DFT results

## monoclinic CoNiSi₄(100) (C2/m), 6.2 Å thin film
GGA-PBEsol results
remark: doubtful: the k-mesh, or the interpolation on it, may be too coarse
average DOS within approximately ±0.2 eV of the Fermi level: 0.227 states/eV per atom

## trigonal AgCu₂Ni(101̄0) (P3̄m1), 6.9 Å thin film
GGA-PBE results
average DOS within approximately ±0.2 eV of the Fermi level: 0.724 states/eV per atom